First-principles data

Ni3S8 in R-3, #148 was studied in r²SCAN+rVV10, where its net magnetic moment equals 0.09 μB/atom. STi2Zr in P4_2/n, #86 was studied in r²SCAN, where its net magnetic moment equals 0.00 μB/atom. Within r²SCAN+U, MnNa2O4Si in Pc, #7 is found to have a net magnetic moment of 0.00 μB/atom. Ba4O8PdTa in Cmmm, #65 was studied in r²SCAN, where its net magnetic moment equals 0.00 μB/atom. Within r²SCAN+rVV10, K3NbS4 in Pnma, #62 is found to have a net magnetic moment of 0.00 μB/atom. Al4BaNi in Cmcm, #63 was studied in r²SCAN, where its net magnetic moment equals 0.00 μB/atom. Within r²SCAN, Rh4Sc3Zn in R-3m, #166 is found to have a net magnetic moment of 0.00 μB/atom. ordered Na0.25Li5.75MnCl8 in C2/m, #12 was studied in r²SCAN+U (remark: the magnetic order is undecided), where its net magnetic moment equals 0.00 μB/atom. Within r²SCAN, KAg6Se4 in I4/mmm is found to have a net magnetic moment of 0.00 μB/atom. Within OFR2, HfN2Ta in Pbcm, #57 is found to have a net magnetic moment of 0.00 μB/atom. Within r²SCAN+rVV10, O4PPr in P2_1/c, #14 (remark: 4f moments left out) is found to have a net magnetic moment of 0.00 μB/atom. Within r²SCAN+rVV10, Ba4S5Sn in R-3m, #166 is found to have a net magnetic moment of 0.00 μB/atom. Within r²SCAN, Ni4PaPt in F-43m, #216 is found to have a net magnetic moment of 0.14 μB/atom. Within r²SCAN+rVV10, BiTe2Y3 in Immm, #71 is found to have a net magnetic moment of 0.00 μB/atom. Within r²SCAN, Bi2MnZr4 in I4/mcm, #140 is found to have a net magnetic moment of 0.00 μB/atom. Lu2Ni4P3Si in P4mm, #99 was studied in r²SCAN, where its net magnetic moment equals 0.00 μB/atom.